First-principles data

Q: What does HSE give for MgAu5Hg2 (I4/mmm, no. 139)?
A: The computed band gap Eg is 0.00 eV.

Task: estimate the r2SCAN+D3(BJ) result for ordered SnTaS0.5Se3.5 (P3m1, no. 156) ((0001)-plane biaxial strain: +1.6%, cell clamped out of plane).
Answer: density of states within about 0.4 eV of the Fermi energy 0.354 states/eV per atom, ΔE vs. the undeformed cell 6.036 meV atom⁻¹ and mean in-plane stress (negative in compression) 2.483 GPa